First-principles data

compound & system & theory & remark & result \\
\hline
a 3-atom Sn cluster on monolayer MoSe2 & lowest form found, unreacted with the surface & rev-vdW-DF2 & the same calculation in r2SCAN+rVV10 missed its lab check & E$_{b}$ = [n E$_{adatom}$/slab − E$_{cluster}$/slab − (n − 1) E$_{slab}$]/n 1.17 eV; reaction energy for cluster(N) → cluster(N−1) + isolated adatom, all adsorbed 1.77 eV \\
Bi_4/TiC(100) (clean surface) & most stable configuration found, no reaction with the surface & PBEsol & the same calculation in r2SCAN+rVV10 missed its lab check & E$_{b}$ = [n E$_{adatom}$/slab − E$_{cluster}$/slab − (n − 1) E$_{slab}$]/n 0.57 eV; reaction energy for cluster(N) → cluster(N−1) + isolated adatom, all adsorbed 0.72 eV; E$_{bind}$ per atom, free-atom reference (positive = stable) 3.22 eV; E_2 + E_2 − E$_{N}$ (adsorbed clusters, N the total number of atoms) 0.19 eV \\